Simulation summary

| formula | symmetry | functional | theoretical smallest direct gap including spin–orbit coupling (SOC) [eV] |
|---|---|---|---|
| NbI3BrCl | No. 2 | r2SCAN+rVV10 | 1.13 |
| TlPF6 | R-3 | DFT (r2SCAN) | 6.32 |
| KSnO(PO4) | No. 33 | DFT (r2SCAN) | 4.08 |
| Tl5Hg2I4Br5 | No. 140 | r2SCAN+rVV10 | 2.19 |
| Cs3KBi2O5 | Cm | r2SCAN+rVV10 | 2.92 |
| CsLi2ICl2 | No. 11 | r2SCAN+rVV10 | 5.26 |
| Li2Pt(OH)6 | P21/c | DFT (r2SCAN) | 3.04 |
| LiTl2CuS2 | Ibam | r2SCAN+rVV10 | 0.88 |
| LiHgAs | No. 70 | DFT (r2SCAN) | 0.92 |
| β-strontium hafnium sulfide | - | DFT (r2SCAN) | 1.02 |
| Cs6K3AlBi4 | No. 194 | r2SCAN+rVV10 | 0.49 |
| AcWN3 | No. 161 | DFT (r2SCAN) | 1.31 |
| Na2Ca3Ta2O9 | No. 155 | DFT (r2SCAN) | 4.36 |
| Cs3LaAc2O6 | C2/m | DFT (r2SCAN) | 2.72 |
| Li2ThAs2 | No. 164 | DFT (r2SCAN) | 1.53 |
| Cs2US2Br4 | No. 12 | r2SCAN+rVV10 | 1.08 |
| K3Hg2ZnF9 | No. 164 | DFT (r2SCAN) | 2.09 |
| Ca2AcNbN4 | No. 31 | DFT (r2SCAN) | 2.44 |
| YBiCu2O2Se2 | P4mm | DFT (r2SCAN) | 0.56 |
| PtC8H12S4 | No. 2 | r2SCAN+rVV10 | 0.46 |
| RaC2O4·H2O | No. 12 | DFT (r2SCAN) | 3.75 |
| C6H3Cl2OTl | No. 14 | r2SCAN+rVV10 | 3.12 |
| KNa4BiO5 | No. 12 | DFT (r2SCAN) | 1.63 |
| Ca2In3PaTe6 | C2/m | r2SCAN+rVV10 | 0.40 |
| HfZr2Au4Sn4 | No. 121 | DFT (r2SCAN) | 0.91 |
| Cs2PbCl4 | No. 139 | r2SCAN+rVV10 | 1.97 |
| Ca2HgBr6 | No. 12 | r2SCAN+rVV10 | 2.47 |
| LiTl3S2 | No. 12 | r2SCAN+rVV10 | 1.63 |
| Rb2PtAs2S6 | No. 147 | r2SCAN+rVV10 | 1.53 |
| Zr2RuPtSb2 | No. 122 | DFT (r2SCAN) | 1.45 |
| K2BaPa2O7 | No. 139 | DFT (r2SCAN) | 3.09 |
| Li2PtCl6 | No. 58 | DFT (r2SCAN) | 2.29 |